## a-InGaZnO4 obtained at a quenching rate of 3 K ps⁻¹, O atom (bonded to 1 In, 1 Ga and 2 Zn; 3.96 Å from the defect) at interstitial H (charge -1; as H on metal; nearest metals Zn at 1.7 Å, In at 2.0 Å, Ga at 2.4 Å, Zn at 3.0 Å and Ga at 3.1 Å)
LAK on r2SCAN geometries results
remark: such values missed their lab check; a learned potential made the glass; usually not the lowest form at this charge
¹⁷O quadrupolar coupling constant C_Q: 3.27 MHz